Simulation summary

compound  method  remark  result
P42/mnm RuO2(100) on Pa-3 SrN2O6(110)  r2SCAN+rVV10 with HSE06 band edges  this method failed a lab check: a barrier's change between two metals on one substrate  n-type Schottky barrier height 1.86 eV; p-type Schottky barrier height 3.92 eV
P6_3/mmc AuSn(0001) deposited on R-3m yttrium oxyfluoride (0001)  r2SCAN+rVV10 with HSE06 band edges  this method failed a lab check: a barrier's change between two metals on one substrate  n-type Schottky barrier height 3.51 eV; p-type Schottky barrier height 3.15 eV
Cmcm BaPd(010) deposited on I-42d CuPN2(101)  r2SCAN+rVV10 with HSE06 band edges  this method failed a lab check: a barrier's change between two metals on one substrate  n-type Schottky barrier height 2.03 eV; p-type Schottky barrier height 1.26 eV
film of lithium(110) on Sr-terminated strontium zirconate (101)  r2SCAN+rVV10 with HSE06 band edges  -  n-type Schottky barrier height 1.20 eV
Fm-3m holmium arsenide (100) deposited on P6_3/mmc SrIn2P2(0001)  r2SCAN+rVV10 with HSE06 band edges  this method failed a lab check: a barrier's change between two metals on one substrate; 4f levels left out  n-type Schottky barrier height 0.791 eV; p-type Schottky barrier height 0.212 eV
Fm-3m Al(100) on Pnma Sb2Se3(100)  r2SCAN+rVV10 with HSE06 band edges  this method failed a lab check: a barrier's change between two metals on one substrate  n-type Schottky barrier height 0.962 eV; p-type Schottky barrier height 0.379 eV
film of molybdenum(110) on calcium titanate (100)  r2SCAN+rVV10 with HSE06 band edges  -  n-type Schottky barrier height 0.102 eV
Fm-3m YSb(100) on Fm-3m KCl(100)  r2SCAN+rVV10 with HSE06 band edges  this method failed a lab check: a barrier's change between two metals on one substrate  n-type Schottky barrier height 1.19 eV; p-type Schottky barrier height 5.40 eV